First-principles data

formula	system	functional	remark	total in-plane IR intensity per cell (both components added) [km/mol]
(101) surface of α-cristobalite SiO2 with 4.9 Q³ silanols/nm²	band of the Si-O stretch of OH bonded to Si (mixed with the motion of the slab's own bonds; the lower in wavenumber of 2 such; 2 modes per cell) at the reacting site after the step O-H* + SiMe3(NEt2) → O-SiMe2(NEt2)* + CH4, lateral cell size 1.6 nm²	GGA-PBEsol	not checked against measurements; the product may have lower forms; rough, from few k-points	280